Relaxed structures from a DFT study of HCN adsorbed on Si-terminated Mo3Si(110) precovered with 17.7 Si per nm²

They can include metastable forms and reference structures, such as a clean host or a free molecule. Learned potentials proposed many of the starting structures, and made any amorphous part.

A slab (CHMo48NSi48), relaxed in rev-vdW-DF2 with the first 32 atoms held:
99
Lattice="11.9807 0 0 -3.9936 11.2955 0 0 0 25" pbc="T T F"
Si 5.99 0 6
Si 9.984 1.412 6
Si 1.997 2.824 6
Si 5.99 4.236 6
Si -1.997 5.648 6
Si 1.997 7.06 6
Si 5.99 8.472 6
Si -1.997 9.884 6
Mo 0.499 0.706 6.865
Mo 3.494 0.706 6.865
Mo -0.499 3.53 6.865
Mo 8.486 3.53 6.865
Mo 4.493 6.354 6.865
Mo 7.488 6.354 6.865
Mo 0.499 9.178 6.865
Mo 3.494 9.178 6.865
Mo 7.987 0.706 7.729
Mo 5.99 2.118 7.729
Mo 3.994 3.53 7.729
Mo 1.997 4.942 7.729
Mo 0 6.354 7.729
Mo -1.997 7.766 7.729
Mo 7.987 9.178 7.729
Mo 5.99 10.589 7.729
Mo 1.498 2.118 8.594
Mo 10.483 2.118 8.594
Mo 6.489 4.942 8.594
Mo 9.485 4.942 8.594
Mo 2.496 7.766 8.594
Mo 5.491 7.766 8.594
Mo -1.498 10.589 8.594
Mo 1.498 10.589 8.594
Si -0.012 4.223 9.447
Si 3.991 9.856 9.444
Si 0.012 0.017 9.47
Si 3.97 1.395 9.461
Si 8.002 2.847 9.467
Si 4.01 5.654 9.455
Si 7.971 7.041 9.477
Si 0.003 8.491 9.456
Mo 9.468 0.658 10.289
Mo 6.527 0.751 10.28
Mo 5.466 3.477 10.281
Mo 2.528 3.573 10.298
Mo 1.457 6.288 10.271
Mo -1.475 6.422 10.301
Mo -2.566 9.131 10.3
Mo 6.541 9.223 10.298
Mo 1.968 0.693 11.219
Mo 0.002 2.141 11.183
Mo 10.004 3.565 11.177
Mo 7.997 4.952 11.224
Mo 6 6.345 11.224
Mo 3.982 7.724 11.176
Mo 1.993 9.18 11.164
Mo 0.003 10.601 11.178
Mo -0.443 7.827 12.125
Mo 4.439 10.468 12.089
Mo 4.419 2.05 12.158
Mo 7.584 2.151 12.176
Mo 0.475 4.862 12.183
Mo 3.543 5.009 12.165
Mo 8.412 7.738 12.269
Mo 7.523 10.687 12.303
Si 1.877 6.993 12.612
Si -1.98 9.755 12.64
Si 6.077 0.114 12.714
Si 9.925 1.302 12.714
Si 2.028 2.913 12.735
Si 5.913 4.099 12.714
Si -1.904 5.768 12.686
Si 6.047 8.553 12.665
Si 3.313 8.84 13.512
Si 0.733 9.614 13.485
Si 3.253 0.456 13.583
Si -0.902 3.196 13.606
Si 7.302 5.838 13.635
Si 4.826 6.558 13.643
Si 0.572 1.165 13.662
Si 8.694 3.771 13.685
Si 8.046 0.564 14.325
Si 5.983 2.13 14.359
Si 3.876 3.522 14.389
Si 2.217 5.349 14.36
Si 5.941 10.466 14.362
Si -3.408 9.72 14.496
Si -1.515 6.431 14.897
Si 8.152 7.482 15.137
Si 0.177 4.534 15.166
Si 2.265 7.595 15.242
Si 5.799 8.203 15.224
Si -0.084 8.257 15.19
Si 1.758 2.495 15.34
Si 6.008 4.373 15.347
Si 1.935 11.166 15.293
Si -1.275 10.481 15.565
N 4.743 8.12 16.612
C 3.499 7.876 16.731
H 3.067 7.811 17.748

A slab (CHMo48NSi48), relaxed in rev-vdW-DF2 with the first 32 atoms held:
99
Lattice="11.9807 0 0 -3.9936 11.2955 0 0 0 25" pbc="T T F"
Si 5.99 0 6
Si 9.984 1.412 6
Si 1.997 2.824 6
Si 5.99 4.236 6
Si -1.997 5.648 6
Si 1.997 7.06 6
Si 5.99 8.472 6
Si -1.997 9.884 6
Mo 0.499 0.706 6.865
Mo 3.494 0.706 6.865
Mo -0.499 3.53 6.865
Mo 8.486 3.53 6.865
Mo 4.493 6.354 6.865
Mo 7.488 6.354 6.865
Mo 0.499 9.178 6.865
Mo 3.494 9.178 6.865
Mo 7.987 0.706 7.729
Mo 5.99 2.118 7.729
Mo 3.994 3.53 7.729
Mo 1.997 4.942 7.729
Mo 0 6.354 7.729
Mo -1.997 7.766 7.729
Mo 7.987 9.178 7.729
Mo 5.99 10.589 7.729
Mo 1.498 2.118 8.594
Mo 10.483 2.118 8.594
Mo 6.489 4.942 8.594
Mo 9.485 4.942 8.594
Mo 2.496 7.766 8.594
Mo 5.491 7.766 8.594
Mo -1.498 10.589 8.594
Mo 1.498 10.589 8.594
Si 7.981 7.034 9.444
Si 0.01 0.013 9.459
Si 3.973 1.402 9.462
Si 8 2.843 9.458
Si -0.002 4.231 9.451
Si 4.01 5.658 9.462
Si 0.011 8.488 9.464
Si 3.98 9.86 9.454
Mo 9.461 0.659 10.282
Mo 6.526 0.753 10.284
Mo 5.453 3.463 10.3
Mo 2.533 3.588 10.303
Mo 1.468 6.301 10.296
Mo -1.446 6.407 10.292
Mo -2.525 9.15 10.292
Mo 6.522 9.206 10.284
Mo 1.984 0.686 11.21
Mo 0.021 2.144 11.159
Mo 10.019 3.549 11.184
Mo 7.99 4.914 11.19
Mo 6.001 6.336 11.199
Mo 3.989 7.745 11.202
Mo 1.981 9.181 11.199
Mo -0.013 10.603 11.172
Mo 8.419 7.674 12.058
Mo 4.453 10.439 12.107
Mo 7.53 10.678 12.144
Mo 4.424 2.045 12.18
Mo 7.585 2.154 12.168
Mo 0.487 4.864 12.191
Mo 3.562 5.045 12.181
Mo -0.496 7.868 12.164
Si 6.108 0.105 12.713
Si 9.929 1.268 12.704
Si 2.043 2.93 12.742
Si 5.939 4.122 12.727
Si -1.949 5.766 12.668
Si 1.845 7.035 12.678
Si 6.113 8.528 12.728
Si -2.144 9.741 12.783
Si 0.651 9.724 13.532
Si 0.518 1.191 13.6
Si -0.922 3.178 13.587
Si 7.355 5.911 13.619
Si 4.842 6.615 13.635
Si 3.222 8.901 13.58
Si 3.166 0.409 13.697
Si 8.682 3.796 13.698
Si 8.069 0.651 14.336
Si 5.944 2.095 14.363
Si 3.932 3.582 14.381
Si 2.301 5.444 14.41
Si 5.821 10.36 14.398
Si 8.202 7.93 14.674
Si 8.191 10.359 14.712
Si -1.212 6.144 14.825
Si 0.16 8 15.001
Si 1.988 2.286 15.247
Si 0.359 4.34 15.152
Si 6.107 4.365 15.314
Si 5.844 8.058 15.348
Si 1.964 11.131 15.309
Si 2.504 7.638 15.524
C -2.281 7.47 15.807
N -1.293 8.595 15.897
Si -1.592 10.338 15.865
H 9.382 7.12 16.804

A slab (CHMo48NSi48), relaxed in rev-vdW-DF2 with the first 32 atoms held:
99
Lattice="11.9807 0 0 -3.9936 11.2955 0 0 0 25" pbc="T T F"
Si 5.99 0 6
Si 9.984 1.412 6
Si 1.997 2.824 6
Si 5.99 4.236 6
Si -1.997 5.648 6
Si 1.997 7.06 6
Si 5.99 8.472 6
Si -1.997 9.884 6
Mo 0.499 0.706 6.865
Mo 3.494 0.706 6.865
Mo -0.499 3.53 6.865
Mo 8.486 3.53 6.865
Mo 4.493 6.354 6.865
Mo 7.488 6.354 6.865
Mo 0.499 9.178 6.865
Mo 3.494 9.178 6.865
Mo 7.987 0.706 7.729
Mo 5.99 2.118 7.729
Mo 3.994 3.53 7.729
Mo 1.997 4.942 7.729
Mo 0 6.354 7.729
Mo -1.997 7.766 7.729
Mo 7.987 9.178 7.729
Mo 5.99 10.589 7.729
Mo 1.498 2.118 8.594
Mo 10.483 2.118 8.594
Mo 6.489 4.942 8.594
Mo 9.485 4.942 8.594
Mo 2.496 7.766 8.594
Mo 5.491 7.766 8.594
Mo -1.498 10.589 8.594
Mo 1.498 10.589 8.594
Si 3.988 9.854 9.449
Si 0.005 0.011 9.461
Si 3.972 1.399 9.453
Si 8.002 2.847 9.467
Si -0.007 4.23 9.458
Si 4.014 5.662 9.462
Si 7.967 7.033 9.468
Si 0.007 8.484 9.455
Mo 6.53 0.749 10.28
Mo 9.462 0.658 10.291
Mo 5.463 3.481 10.279
Mo 2.535 3.596 10.284
Mo 1.466 6.289 10.296
Mo -1.457 6.411 10.306
Mo -2.56 9.123 10.279
Mo 6.517 9.204 10.31
Mo 1.972 0.699 11.196
Mo 0.005 2.148 11.183
Mo 10.008 3.56 11.183
Mo 8.003 4.95 11.218
Mo 5.99 6.339 11.234
Mo 3.975 7.719 11.196
Mo 1.991 9.181 11.159
Mo 0.005 10.6 11.167
Mo 4.438 2.042 12.138
Mo -0.478 7.852 12.137
Mo 4.443 10.448 12.099
Mo 7.59 2.149 12.174
Mo 0.484 4.872 12.241
Mo 3.541 5.019 12.23
Mo 8.409 7.734 12.199
Mo 7.512 10.676 12.211
Si 1.856 7.04 12.648
Si -2.028 9.775 12.611
Si 6.086 0.108 12.711
Si 9.932 1.294 12.726
Si 2.06 2.929 12.662
Si 5.917 4.09 12.71
Si -1.916 5.774 12.691
Si 6.038 8.507 12.745
Si 3.239 0.448 13.542
Si 0.811 9.561 13.484
Si 0.571 1.128 13.595
Si -0.935 3.207 13.614
Si 7.284 5.865 13.61
Si 3.301 8.859 13.56
Si 8.674 3.781 13.695
Si 4.847 6.542 13.697
Si 8.05 0.588 14.33
Si 5.952 2.118 14.339
Si 3.88 3.544 14.398
Si 8.304 9.572 14.381
Si 5.905 10.413 14.358
Si 2.26 5.586 14.454
Si -1.491 6.417 14.903
Si 1.765 2.519 15.184
Si 0.272 4.524 15.159
Si 8.154 7.372 15.156
Si -0.157 8.318 15.209
Si 6.042 4.355 15.331
Si -1.569 10.295 15.27
Si 1.937 11.165 15.294
Si 5.683 8.121 15.369
Si 2.338 7.85 15.535
N 2.234 0.042 16.673
C 2.025 1.299 16.703
H 1.942 1.793 17.691

A slab (CHMo48NSi48), relaxed in rev-vdW-DF2 with the first 32 atoms held:
99
Lattice="11.9807 0 0 -3.9936 11.2955 0 0 0 25" pbc="T T F"
Si 5.99 0 6
Si 9.984 1.412 6
Si 1.997 2.824 6
Si 5.99 4.236 6
Si -1.997 5.648 6
Si 1.997 7.06 6
Si 5.99 8.472 6
Si -1.997 9.884 6
Mo 0.499 0.706 6.865
Mo 3.494 0.706 6.865
Mo -0.499 3.53 6.865
Mo 8.486 3.53 6.865
Mo 4.493 6.354 6.865
Mo 7.488 6.354 6.865
Mo 0.499 9.178 6.865
Mo 3.494 9.178 6.865
Mo 7.987 0.706 7.729
Mo 5.99 2.118 7.729
Mo 3.994 3.53 7.729
Mo 1.997 4.942 7.729
Mo 0 6.354 7.729
Mo -1.997 7.766 7.729
Mo 7.987 9.178 7.729
Mo 5.99 10.589 7.729
Mo 1.498 2.118 8.594
Mo 10.483 2.118 8.594
Mo 6.489 4.942 8.594
Mo 9.485 4.942 8.594
Mo 2.496 7.766 8.594
Mo 5.491 7.766 8.594
Mo -1.498 10.589 8.594
Mo 1.498 10.589 8.594
Si 7.982 7.039 9.44
Si 0.012 0.012 9.464
Si 3.972 1.397 9.466
Si 8.001 2.842 9.456
Si -0.005 4.232 9.452
Si 4.01 5.66 9.457
Si 0.013 8.492 9.47
Si 3.982 9.862 9.454
Mo 9.462 0.658 10.285
Mo 6.525 0.751 10.281
Mo 5.452 3.465 10.296
Mo 2.528 3.585 10.299
Mo 1.469 6.305 10.293
Mo -1.443 6.413 10.289
Mo -2.517 9.155 10.303
Mo 6.522 9.212 10.284
Mo 1.985 0.677 11.222
Mo 0.02 2.141 11.158
Mo 10.016 3.543 11.181
Mo 7.988 4.916 11.185
Mo 6 6.339 11.19
Mo 3.991 7.752 11.194
Mo 1.986 9.184 11.195
Mo -0.021 10.596 11.197
Mo 8.418 7.679 12.046
Mo 4.459 10.439 12.121
Mo 4.42 2.058 12.169
Mo 7.58 2.156 12.156
Mo 0.479 4.875 12.188
Mo 3.558 5.049 12.161
Mo -0.489 7.862 12.176
Mo 7.54 10.672 12.16
Si -1.95 5.753 12.646
Si 6.114 0.109 12.711
Si 9.929 1.271 12.71
Si 2.034 2.939 12.731
Si 5.937 4.127 12.722
Si 1.864 7.033 12.673
Si 6.105 8.52 12.723
Si -2.159 9.711 12.859
Si 0.655 9.726 13.539
Si 0.515 1.204 13.593
Si -0.933 3.195 13.589
Si 7.363 5.918 13.608
Si 4.853 6.584 13.62
Si 3.2 8.915 13.585
Si 3.196 0.446 13.69
Si 8.665 3.798 13.692
Si 8.067 0.698 14.35
Si 5.929 2.1 14.358
Si 3.909 3.586 14.377
Si 2.262 5.404 14.388
Si 5.715 10.304 14.434
Si 8.229 7.949 14.663
Si 8.054 10.375 14.722
Si -1.278 6.274 14.77
Si 0.237 8.004 15.029
Si 1.926 2.337 15.249
Si 0.284 4.402 15.17
Si 6.093 4.37 15.306
Si 1.954 11.127 15.295
Si 5.846 7.994 15.357
Si 2.561 7.578 15.503
N -2.34 7.438 15.614
Si -1.722 10.361 15.569
C -1.382 8.506 16.042
H -1.194 8.474 17.131

A slab (CHMo48NSi48), relaxed in rev-vdW-DF2 with the first 32 atoms held:
99
Lattice="11.9807 0 0 -3.9936 11.2955 0 0 0 25" pbc="T T F"
Si 5.99 0 6
Si 9.984 1.412 6
Si 1.997 2.824 6
Si 5.99 4.236 6
Si -1.997 5.648 6
Si 1.997 7.06 6
Si 5.99 8.472 6
Si -1.997 9.884 6
Mo 0.499 0.706 6.865
Mo 3.494 0.706 6.865
Mo -0.499 3.53 6.865
Mo 8.486 3.53 6.865
Mo 4.493 6.354 6.865
Mo 7.488 6.354 6.865
Mo 0.499 9.178 6.865
Mo 3.494 9.178 6.865
Mo 7.987 0.706 7.729
Mo 5.99 2.118 7.729
Mo 3.994 3.53 7.729
Mo 1.997 4.942 7.729
Mo 0 6.354 7.729
Mo -1.997 7.766 7.729
Mo 7.987 9.178 7.729
Mo 5.99 10.589 7.729
Mo 1.498 2.118 8.594
Mo 10.483 2.118 8.594
Mo 6.489 4.942 8.594
Mo 9.485 4.942 8.594
Mo 2.496 7.766 8.594
Mo 5.491 7.766 8.594
Mo -1.498 10.589 8.594
Mo 1.498 10.589 8.594
Si 0.001 4.24 9.447
Si 0.005 0.012 9.467
Si 3.974 1.401 9.461
Si 8.001 2.841 9.456
Si 4.004 5.66 9.464
Si 7.974 7.036 9.458
Si 0.013 8.482 9.451
Si 3.981 9.853 9.459
Mo 6.526 0.747 10.285
Mo 9.465 0.653 10.286
Mo 5.463 3.475 10.284
Mo 2.538 3.588 10.304
Mo 1.471 6.292 10.313
Mo -1.456 6.402 10.295
Mo -2.541 9.15 10.292
Mo 6.518 9.205 10.306
Mo 0.025 2.166 11.146
Mo 1.983 0.689 11.202
Mo 10.017 3.55 11.169
Mo 7.996 4.92 11.182
Mo 5.987 6.327 11.205
Mo 3.984 7.73 11.205
Mo 1.986 9.174 11.193
Mo -0.009 10.587 11.153
Mo 8.408 7.667 12.075
Mo -0.503 7.853 12.109
Mo 4.464 10.44 12.108
Mo 4.431 2.045 12.157
Mo 7.586 2.148 12.156
Mo 0.491 4.859 12.239
Mo 3.546 5.023 12.227
Mo 7.539 10.723 12.196
Si 6.106 0.081 12.723
Si 9.928 1.328 12.693
Si 2.066 2.872 12.715
Si 5.926 4.112 12.717
Si -1.889 5.747 12.696
Si 1.833 7.053 12.695
Si -2.107 9.732 12.729
Si 6.119 8.538 12.753
Si 0.656 9.62 13.527
Si 3.338 0.362 13.571
Si 0.363 1.317 13.594
Si 7.294 5.925 13.59
Si 4.819 6.63 13.643
Si 3.254 8.887 13.591
Si -1.015 3.321 13.664
Si 8.589 3.82 13.7
Si 8.087 0.617 14.315
Si 5.947 2.098 14.338
Si 3.899 3.564 14.407
Si 2.187 5.45 14.41
Si 5.913 10.401 14.39
Si -3.581 10.233 14.619
Si -1.69 6.718 14.819
Si 8.19 7.848 14.752
Si 1.71 2.657 15.238
Si 6.097 4.351 15.313
Si 0.127 4.645 15.259
Si 0.045 8.225 15.33
Si 1.999 11.162 15.296
Si 5.802 8.076 15.365
Si 2.419 7.626 15.502
Si 2.1 0.307 15.591
N -0.536 9.265 16.584
C -1.039 10.396 16.87
H -1.1 10.691 17.936
